Calculated properties

(101)-oriented alpha-cristobalite SiO2 with 4.9 Q3 Si-OH surface sites per nm², band of the O-H stretch of weakly hydrogen-bonded OH bonded to Si (the lower in wavenumber of 2 such; one mode per cell) at the reacting site after the step O-SiMe3* + AlMe3 → O-AlMe2* + SiMe4 (earlier: SiMe3(NMe2) binds at O-H and loses NMe2 as HNMe2), 1.6 nm² supercell
functional: rev-vdW-DF2
remark: such values missed their lab check in r2SCAN+rVV10; the product may have lower forms
harmonic wavenumber: 3601 cm-1

R3m InGaZnO4 with 11.1% of the Ga atoms replaced by La (1.4×10²¹ cm⁻³), Ga and Zn ordered into separate layers, periodic impurities in the neutral charge state, lattice vectors from r2SCAN before doping, SOC off
functional: TASK on r2SCAN geometries
remark: not checked against measurements
dopant scattering potential for electrons (rms matrix element times cell volume, between states 0.73 Å⁻¹ apart and 1.51 eV from the band edge): 60 eV Å³

gaseous MgCl(NEt2), name: chloro(diethylamido)magnesium
functional: binary-encounter-Bethe (BEB) theory on G0W0 levels//ωB97X-D3(BJ)
remark: not checked against measurements
electron energy at the peak of the ionization cross section: 69 eV

Si3Ge in the P-4m2 structure with 0.521% substitution of Si by Al (1.9×10²⁰ cm⁻³), ordered alloy, neutral dopants (periodic supercell), site neighbored by 2 Si and 2 Ge, pristine r2SCAN lattice, site symmetry mm2, spin-orbit coupling excluded
functional: TASK on r2SCAN geometries
remark: not checked against measurements; another form is close in energy, and other methods may prefer it
shift of the valence band edge on doping (aligned at the host's cores): 0.045 eV
spectral weight kept by the valence band edge: 94 %
share of the valence band edge on Al: 1.0 %
shift of the conduction band edge on doping (aligned at the host's cores): 0.014 eV
spectral weight kept by the conduction band edge: 100 %
share of the conduction band edge on Al: 0.2 %

the reaction SiHCl3* → SiHCl2* + Cl* on Si-terminated tetragonal WSi2(112) precovered with 4.0 N(CH3)2 per nm², 1.24 nm² cell
functional: RPBE//rev-vdW-DF2
remark: not checked against measurements
reaction energy (each species adsorbed separately): 0.56 eV

reaction NiCp(NO)* → Ni(cyclo[CCHCHCHCH])(NO)* + H* on Ni-terminated δ-Ni2Si(100) (axes b < a < c) precovered with 3.8 Cl per nm², 1.05 nm² surface supercell
functional: harmonic transition-state theory on rev-vdW-DF2
remark: this method missed its lab check on clean surfaces' barriers; the layer rearranges into a higher form than its reference, and a lower one may exist; an adsorbate's ring lies on the surface, and has nearly left its metal; no saddle was found on the path; may be too fast, as any rise to the separated fragments isn't counted
log10 of the forward rate constant in s⁻¹ (200 °C): -1.3
log10 of the forward rate constant in s⁻¹ (300 °C): 1.4
log10 of the forward rate constant in s⁻¹ (400 °C): 3.3

a-In-Ga-O (cation ratio In:Ga = 1:1), In atom (bonded to 5 O; 2.46 Å from the defect) at an O vacancy (charge 0; the missing O was bonded to 3 In and 1 Ga; nearest metals Ga at 1.5 Å, In at 2.0 Å, In at 2.4 Å, In at 2.5 Å and Ga at 3.5 Å)
functional: LAK on r2SCAN geometries
remark: such values missed their lab check, which had only other elements; a learned potential made the glass
quadrupole coupling C_Q of ¹¹⁵In: -320 MHz

diamond cubic Si in Fd-3m, Ga on Si's site next to interstitial Mn, charge +1, spin 5/2, about C3v symmetry, nucleus: Si with 4 Si at 2.34 to 2.36 Å, 4.86 Å from the atom with the most spin, mean of 3 alike
functional: DD-PBE0 on HSE06 geometries
remark: the isotropic part lacks core polarization
isotropic ²⁹Si hyperfine coupling a: -4.05 MHz
axial ²⁹Si hyperfine coupling b (A∥ = a + 2b): -0.95 MHz

a-In–Ga–Zn–O with cation ratio In:Ga:Zn = 3:1:1, O atom (bonded to 1 In, 1 Ga and 1 Zn; to 2 In, 1 Ga and 1 Zn without the defect; 3.07 Å from the defect) at an O vacancy with one H 2.7 Å away (charge -1; as H on metal; the missing O was bonded to 2 In and 1 Ga; the metals nearest to the vacant site are In at 1.5 Å, Ga at 1.7 Å, In at 2.9 Å, Zn at 3.2 Å and In at 3.3 Å)
functional: r2SCAN
remark: not checked against measurements; a learned potential made the glass; metals trap two of the electrons, and in HSE06 such forms are almost never as stable as charge +1; includes a lasting rearrangement of the glass; without the cell's charged background, about 0.2 eV higher per unit of positive charge; with the core hole its sign may differ
initial-state O 1s binding-energy shift (relative to its element's mean in the defect-free film): -0.19 eV
initial-state O 1s binding-energy shift (relative to the same atom without the defect): -0.70 eV

hexagonal La2O3 in P-3m1, Y on La's site next to a vacancy of O, charge +1, spin 1/2, on the O site with 6 La at a mean 2.73 Å, about Cs symmetry, nucleus: La with 7 O at 2.35 to 2.74 Å, 7.33 Å from the atom with the most spin
functional: PBEsol on HSE06 geometries
net spin on the atom (in its Voronoi cell): 0.001 electrons

β-CSi, substitutional W on the Si site (W_Si), 3C polytype, charge 0, spin 1, about Td symmetry, nucleus: Si with 4 C at 1.88 to 1.89 Å, 5.35 Å from the atom with the most spin, mean of 12 alike
functional: HSE06
remark: the isotropic part lacks core polarization
isotropic ²⁹Si hyperfine coupling a: -1.14 MHz
axial ²⁹Si hyperfine coupling b (A∥ = a + 2b): -0.09 MHz

β-Ga2O3(010) slab with a fluorinated surface holding 11.6 F per nm², ligand transfer F* + SiH2Cl2 → Cl* + SiH2FCl, which hands Cl to a top Ga atom (originally bonded to 3 F and 2 O), surface unit cell of 1.37 nm²
functional: ωB97M-V//r2SCAN+rVV10
remark: not checked against measurements; the surface is metastable, as it has a lower form
energy of the most strongly bound state found (relative to the separated reactants): -1.77 eV

anatase TiO2 (I41/amd) with Cl/(Cl+O) = 0.781% (4.6×10²⁰ cm⁻³), supercell with periodic neutral dopants, lattice constants from r2SCAN for the undoped host, m site, no spin-orbit
functional: r2SCAN
remark: not checked against measurements; another form is close in energy, and other methods may prefer it
Fermi level above the conduction band edge (undoped host with as many electrons in rigid bands): 0.213 eV
density of states at the Fermi level (undoped host with as many electrons in rigid bands): 3.6e+21 per eV per cm³

gas-phase silylation reaction CrO2Cl2 + Si2Cl6 → CrO2(SiCl3)Cl + SiCl4
functional: ωB97X-D3(BJ)
activation entropy at 298 K and 1 bar (from separated reactants, singlet path): -190.4 J/(mol K)
zero-point contribution to the activation enthalpy (from separated reactants, singlet path): 1.6 kJ/mol

a-Ga-Zn-O (cation ratio Ga:Zn = 1:1), O atom (neighbours Ga at 1.84 Å (which has 4 O), Zn at 1.90 Å (4 O), Zn at 1.96 Å (4 O)), pristine structure from quench run 5, 1 eV line broadening, absolute energy scale set by the measured peak of ZnO
functional: LAK with a full core hole on r2SCAN geometries
remark: not checked against measurements; a learned potential made the glass
peak cross-section of the O K-edge absorption (1st of 3 peaks): 1.08 Mb
peak cross-section of the O K-edge absorption (2nd of 3 peaks): 0.88 Mb
peak cross-section of the O K-edge absorption (3rd of 3 peaks): 0.44 Mb

polar orthorhombic (Pca21) HfO2 with Al on 6.25% of the cation sites and Mo on 3.12% of the cation sites, stress-free, one quasi-random Hf29Al2MoO64 cell, lowest unconstrained path found for polarization reversal in 32 formula units
functional: r2SCAN+rVV10
remark: the saddle is unconfirmed
volume per cation site (at the transition state): 33.15 Å³
calculated band gap (at the transition state): 2.5 eV

reaction SiCH3* → CH3* + Si* on Si-terminated NbSi2(10-12) precovered with 9.8 C per nm², 1.53 nm² surface supercell
functional: r2SCAN+rVV10//rev-vdW-DF2
remark: the same calculation in rev-vdW-DF2 missed its lab check on clean surfaces' barriers; the surface itself rearranges; the layer rearranges into a lower form than its reference; the layer has a lower arrangement that the search missed; counts from the reactant's rearranged layer; the top may be too high, as its layer is in a higher form than the reactant's; the search may have missed a lower arrangement of the layer; may include a further rebuilding of the surface; the layer is metastable
activation barrier from the adsorbed reactant: 1.83 eV

surface reaction (CH3)2NNH2(ads) → N(CH3)2(ads) + NH2(ads) on NH-covered Ir(111) (7.8 NH per nm²), 1.03 nm² surface supercell
functional: harmonic transition-state theory on optB88-vdW//rev-vdW-DF2
remark: the same calculation in rev-vdW-DF2 missed its lab check on clean surfaces' barriers; the layer has a lower arrangement that the search missed; any barrier to entering the layer is left out; may be too fast, as any rise to the separated fragments isn't counted
log10 of the reaction probability per collision from the gas (300 °C, if the layer doesn't block it): -5.2

CuAl2 in I4/mcm, Ti-N pair (Ti on Al's site and interstitial N), θ phase structure, 96-site supercell
functional: RPBE on rescaled r2SCAN geometries
remark: not checked against measurements; only an order of magnitude, with no vibrational entropy
log10 of the equilibrium pairing constant (the pairs' concentration over the product of the lone atoms', all per host atom, in dilute solution at 100 °C): 2.4
log10 of the equilibrium pairing constant (the pairs' concentration over the product of the lone atoms', all per host atom, in dilute solution at 400 °C): 1.9

gaseous Ge(MeCp)2, name: bis(methylcyclopentadienyl)germanium
functional: G0W0@ωB97X-D3(BJ)//ωB97X-D3(BJ)
binding energy of occupied level 1 (counted from the highest, with levels of like energy grouped): 7.8 eV
binding energy of occupied level 2 (counted from the highest, with levels of like energy grouped): 9.0 eV
binding energy of occupied level 3 (counted from the highest, with levels of like energy grouped): 9.1 eV
binding energy of occupied level 4 (counted from the highest, with levels of like energy grouped): 9.4 eV
binding energy of occupied level 5 (counted from the highest, with levels of like energy grouped): 12.2 eV
binding energy of occupied level 6 (counted from the highest, with levels of like energy grouped): 12.6 eV

interfacial N dangling bond backed by three Ga, with F added, in Al2O3/GaN(0001), Al2O3/GaN interface 2, nitrogen-polar (000-1) orientation of the GaN, 1.3 Å into the GaN
functional: r2SCAN
remark: one site in one model; the site was built around H, so may be tight; a lower structure may be missing; the passivant doesn't stay bonded at the defect; the defect moves or rebonds away from this site; not checked against measurements
passivation reaction energy (negative if exothermic) exchanging atoms with F2 molecules (Fermi level at mid-gap of GaN): -2.01 eV
passivation reaction energy (negative if exothermic) from HF, releasing 1/2 H2 (Fermi level at mid-gap of GaN): 0.81 eV

2H-AlN, substitutional Tc on the Al site (Tc_Al), charge -1, spin 5/2, about C3v symmetry, nucleus: Al with 4 N at 1.84 to 1.91 Å, 3.12 Å from the atom with the most spin, mean of 6 alike
functional: PBEsol on HSE06 geometries
remark: the isotropic part lacks core polarization
isotropic ²⁷Al hyperfine coupling a: 4.82 MHz
axial ²⁷Al hyperfine coupling b (A∥ = a + 2b): 0.47 MHz

Si2Ta in P6_222, freestanding nanowire (growth direction [10-10], diameter 0.97 nm), 42-atom Ta14Si28 repeat unit
functional: PBEsol on rescaled r2SCAN geometries
remark: not checked against measurements; partly reconstructed from the ideal cut
excess energy over the bulk crystal (0 K): 0.870 eV/atom
excess energy per nominal surface area (0 K): 2.34 J/m²

the gas-phase ligand exchange ZrHCl3 + SiH4 → ZrH2Cl2 + SiH3Cl
functional: PBE0-D3(BJ)//ωB97X-D3(BJ)
remark: not checked against measurements; the saddle lies below the separated products
activation enthalpy at 298 K (from separated reactants, singlet path): 84.7 kJ/mol

Co at a Ni site of the [-111] Σ7 (321) symmetric tilt grain boundary in NiAl with the CsCl structure, 0.92 nm² per solute atom
functional: r2SCAN
remark: not checked against measurements
segregation energy from a substitutional site in bulk NiAl (negative if bound) (most stable site): -0.05 eV

β-Si3N4(0001), bare and reconstructed, one impact of a neutral 50 eV Ar atom, normal-incidence trajectory aimed 0.1 Å off the highest atom (N), 0.10 Å from N at the top and 1.47 Å from Si at depth 0.6 Å below the top, slab at 0 K, at the moment the force on the projectile is greatest
functional: r2SCAN molecular dynamics
remark: the slab is thin for this impact; one trajectory, not a mean
depth of the projectile (below the host's highest atom, negative above it): -0.77 Å

the gas-phase protolysis SnH3Cl + H2 → SnH4 + HCl
functional: ωB97M-V//ωB97X-D3(BJ)
Eckart tunneling factor at the highest transition state (100 °C): 2.1
Eckart tunneling factor at the highest transition state (200 °C): 1.6
Eckart tunneling factor at the highest transition state (300 °C): 1.3
Eckart tunneling factor at the highest transition state (400 °C): 1.2

GaN in P63mc, Cu on Ga's site at the threading mixed (a+c) dislocation, Burgers vector 1/3⟨11-23⟩, line along [0001], glide plane (1-100), lowest core structure found, one defect per 10.4 Å of line
functional: HSE06 on r2SCAN geometries
remark: not checked against measurements
most stable charge state (at the core, Fermi level at mid-gap): -1 e
most stable charge state (in the bulk, Fermi level at mid-gap): -1 e
transition level above the bulk valence band (0/-1, at the core): 1.38 eV
transition level above the bulk valence band (-1/-2, at the core): 2.74 eV
transition level above the bulk valence band (+1/0, in the bulk): 0.30 eV
transition level above the bulk valence band (0/-1, in the bulk): 0.99 eV

ClF3 adsorbed on bare Ti(0001), coverage 0.84 per nm², reacted: split into Cl (on Ti) and 3 × F (on Ti), 3 Cl-F bonds opened
functional: r2SCAN+rVV10
remark: the slab's magnetism is unchecked; the slab's magnetism is probably much exaggerated
shortest bond from adsorbate Cl to surface Ti: 2.48 Å
shortest bond from adsorbate F to surface Ti: 2.05 Å

a-In–Ga–Zn–O with cation ratio In:Ga:Zn = 5:1:3, O atom (neighbours Zn at 2.03 Å (which has 5 O), Zn at 2.06 Å (5 O), In at 2.08 Å (5 O), In at 2.32 Å (5 O)), pristine structure from quench run 6, 1 eV line broadening, absolute energy scale set by the measured peak of ZnO
functional: LAK with a full core hole on r2SCAN geometries
remark: not checked against measurements; a learned potential made the glass
peak cross-section of the O K-edge absorption (1st of 4 peaks): 0.91 Mb
peak cross-section of the O K-edge absorption (2nd of 4 peaks): 0.69 Mb
peak cross-section of the O K-edge absorption (3rd of 4 peaks): 0.64 Mb
peak cross-section of the O K-edge absorption (4th of 4 peaks): 0.45 Mb

ZrN in Fm-3m, in biaxial tension in (111), equal strains in the plane, free along its normal
functional: r2SCAN
volume change (at 0.8% biaxial strain): 0.9 %
volume change (at 2% biaxial strain): 2.4 %
volume change (at 4% biaxial strain): 4.9 %
volume change (at 6% biaxial strain): 7.5 %
volume change (at 8% biaxial strain): 10.2 %
volume change (at 10% biaxial strain): 12.8 %

solid Co(hfac)2(H2O)2, molecular crystal, space group C2/c, 2 formula units per primitive cell
functional: rev-vdW-DF2
remark: this method missed its lab check on differences between like compounds; melting and decomposition are ignored; this method overstates metal-organics' vapor pressures, on average over tenfold; the crystal has an imaginary mode; a very soft mode may overstate the entropy and pressure; this functional's sublimation energies depend on the pseudopotentials
log10 of the vapor pressure in Pa (25 °C): -6.8
log10 of the vapor pressure in Pa (125 °C): 0.2
log10 of the vapor pressure in Pa (175 °C): 2.4
log10 of the vapor pressure in Pa (225 °C): 4.3
sublimation temperature at a vapor pressure of 1 Torr: 440 K